First-principles data

Formula & Symmetry & System & Method & Remark & Result \\
\hline
intermetallic RuAl$_{12}$ & Im-3 & (001) facet, 11.2-Å-thick slab & hybrid DFT (HSE06) & - & vacuum work function 4.00 eV \\
NbSnS$_4$ (niobium tin sulfide) & C2/m & nanosheet, 1L & rev-vdW-DF2 & - & DOS within ~0.2 eV of E$_F$ 0.467 states/eV per atom \\
W2GeSi3 & Immm & - & DFT-PBEsol & - & cell volume per atom 13.7 Å3/atom \\
TiTaGe & I4/mmm & - & hybrid DFT (HSE06) & - & DOS within ~0.2 eV of E$_F$ 0.389 states/eV per atom \\
intermetallic Y$_2$Au & Pnma & cadmium atom occupying a gold lattice site, 1 of 8 replaced & DFT-PBEsol & - & DOS within ~0.4 eV of E$_F$ 0.846 states/eV per atom \\
intermetallic Pd$_5$Ni & R32 & (10-10) facet, 5.4-Å-thick slab & GAM & - & total magnetic moment per atom 0.47 μB per atom \\
SrCaGe (strontium calcium germanide) & F-43m & - & DFT-PBEsol & - & m$_e$* 0.45 m_e \\
Pd$_2$GeO$_6$ & C2/m & nanosheet, 2L & r2SCAN+D3(BJ)-ATM & - & electron affinity 6.49 eV \\
TaS$_2$ (tantalum sulfide) & R-3m & scandium atom occupying a tantalum lattice site, 14.3% Sc-doped & r2SCAN+D3(BJ) & - & a-axis length 3.419 Å; unit-cell edge length c 18.12 Å; average distance from the impurity site to the 6 nearest atoms 2.522 Å; relative variation of the volume per atom 3.243 % \\
intermetallic SrTiPd$_6$ & P4/mmm & neutral palladium vacancy (next to 8 Pd and 4 Sr), calculated in a cell of 32 atoms & DFT (r2SCAN) & - & DOS within ~0.4 eV of E$_F$ 0.520 states/eV per atom \\
Ni2AuIn & I-4m2 & (100) surface, 7.6 Å film & DFT (r2SCAN) & - & DOS within ~0.2 eV of E$_F$ 0.812 states/eV per atom \\
ZnOsF$_6$ (zinc osmium fluoride) & P3 & - & DFT-PBEsol & - & a-axis length 5.171 Å; unit-cell edge length c 13.51 Å; mass density 5.884 g cm⁻³; mean NN distance 1.926 Å; mean interatomic distance between osmium and its 6 nearest neighbouring atoms 1.941 Å \\
PtOF$_2$ & Pca2$_1$ & nanosheet, 2L & GAM & - & electron affinity 8.29 eV \\
Cu$_2$GeO$_3$ & Cc & - & hybrid DFT (HSE06) & - & a-axis length 5.736 Å; lattice parameter b 10.56 Å; unit-cell edge length c 5.398 Å; conventional unit-cell parameter β 108.8 ° \\
intermetallic Ti$_3$Nb & Amm2 & (010) facet, 4.7-Å-thick slab & SevenNet-l3i5 (machine-learned potential) & doubtful & surface energy per unit area 1.53 J m⁻² \\
Pt3Ag2 & P1 & neutral Ag vacancy (site 3 of 4), 30-atom cell & hybrid DFT (HSE06) & - & DOS within ~0.4 eV of E$_F$ 0.605 states/eV per atom \\
intermetallic La$_2$YSc & R3m & (11-20) facet, 5.3-Å-thick slab & hybrid DFT (HSE06) & - & DOS within ~0.2 eV of E$_F$ 1.427 states/eV per atom \\
HgTe (mercury telluride) & F-43m & antimony atom occupying a mercury lattice site, 25% Sb-doped & DFT (LDA) & - & R(589 nm) 37.68 %; real refractive index (589 nm) 2.683; 193 nm extinction coefficient 1.878 \\
cubic CsCdCl$_3$ & - & neutral cadmium vacancy, 40-atom cell, chemical potentials of the pure elements & DFT (LDA) & doubtful: it includes the strain energy of another functional's geometry & E$_f$ 4.48 eV \\
SiAs & - & neutral arsenic on the silicon site (site 2 of 3) in a sheet, 36-atom supercell, As-rich conditions & DFT (r2SCAN) & - & E$_f$ 1.11 eV \\
Ta$_2$Nb$_3$C$_2$N$_3$ & P3m1 & neutral nitrogen vacancy (site 2 of 3), calculated in a cell of 40 atoms & r2SCAN+SOC & - & DOS within ~0.4 eV of E$_F$ 0.411 states/eV per atom \\
Mg$_2$Cd$_3$Te$_5$ (magnesium cadmium telluride) & Imm2 & (100) facet, 6.9-Å-thick slab & HISS & - & electron affinity 3.24 eV \\
Ca$_4$Ag$_2$BiSbS$_8$ & C2/m & - & hybrid DFT (HSE06) & - & cell volume per atom 22.7 Å3/atom \\
Ga3Al2N2As3 & R3m & (11-20) surface, 5.5 Å film & DFT-PBEsol & - & electron affinity 4.57 eV \\
intermetallic Ba$_2$Sr$_6$Ca & C2/m & (100) facet, 18.7-Å-thick slab & DFT-PBEsol & - & surface energy per unit area 0.45 J m⁻² \\
enargite-type Cu$_3$PS$_4$ & - & palladium atom occupying a copper lattice site (site 1 of 2), 1 of 12 replaced & PET-OMat-S (machine-learned potential) & - & substitution energy E$_{sub}$ 0.63 eV \\
intermetallic Rh$_6$NiAl$_5$ & Cmmm & (010) facet, 6.3-Å-thick slab & PBEsol+SOC & - & DOS within ~0.2 eV of E$_F$ 0.796 states/eV per atom; largest local spin magnetic moment μ$_{spin}$ 0.550 μB; maximum absolute m$_{orb}$ over all atomic sites 0.056 μB \\
intermetallic Zr$_3$CoBi & P2$_1$/m & (100) facet, 13.5-Å-thick slab & DFT (r2SCAN) & - & mean NN distance 2.636 Å; film thickness measured between the outermost atomic centers 11.60 Å; shortest interatomic distance 2.380 Å \\
intermetallic HfCuZn & P31m & - & DFT-PBEsol & - & DOS within ~0.4 eV of E$_F$ 0.620 states/eV per atom \\
intermetallic LaY$_2$In$_6$ & P6/mmm & (10-10) facet, 7.4-Å-thick slab & DFT (LDA) & doubtful: it includes the strain energy of another functional's geometry & surface energy per unit area 0.97 J m⁻² \\
Mg$_3$Cd$_2$ZnSe$_6$ (magnesium cadmium zinc selenide) & P3m1 & neutral cadmium vacancy (site 1 of 2), 48-atom cell, chemical potentials of the pure elements & DFT-PBEsol & doubtful & E$_f$ 3.28 eV \\
Fe8Ga & I4/mmm & (110) surface, 6.0 Å film & DFT (r2SCAN) & - & surface energy per unit area 2.67 J m⁻² \\